Simulation summary

At the PBEsol level, the band of the O-H stretch of weakly hydrogen-bonded OH bonded to Si (one mode per cell) at the reacting site before the step O-Ru(EtCp)* + N2H4 → O-Ru(NHNH2)* + EtCpH (earlier: Ru(EtCp)(dmpd) binds at O-H and loses dmpd as Hdmpd; dmpd = 2,4-dimethylpentadienyl) on α-cristobalite SiO$_2$(101) with a single-silanol density of 4.9 nm⁻² (simulation cell of 1.6 nm²) (remark: not checked against measurements; another conformer than in r2SCAN+rVV10) shows an I$_{IR}$ per cell (E ⊥ surface) of 8.0 km/mol.